Calculated properties

Compound  System  Functional  Shortest bond from adsorbate Ni to surface Si [Å]  Shortest bond from adsorbate Ni to surface Ni [Å]  Shortest bond from adsorbate C to surface Ni [Å]  Shortest bond from adsorbate N to surface Ni [Å]  Longest Ni-C bond length within the adsorbate [Å]  Longest C-C bond length within the adsorbate [Å]
NiCp(NO) adsorbed on Ni/Si-terminated NiSi(111) precovered with 7.8 Ni per nm²  1.16 nm² cell  rev-vdW-DF2  2.25  2.51  2.03  1.89  2.15  1.46